Calculated properties

According to hybrid DFT (HSE06), rocksalt BN has a computed band gap Eg of 2.19 eV. In experiments on BN (phase not stated), the band gap is 6.4 eV (300 K, indirect).

At the HSE06@PBE level, RbBr (Pm-3m) (+2% biaxial strain in the (001) plane) shows a computed band gap Eg of 5.41 eV. Measurements on unstrained RbBr (rocksalt, Fm-3m) find a band gap of 7.4 eV.

According to DFT (PBEsol), AlSi2Se6 (C222) has a computed band gap Eg of 0.00 eV.

According to hybrid DFT (HSE06), tetragonal Ag2BrI (P4/mmm) has a computed band gap Eg of 1.72 eV.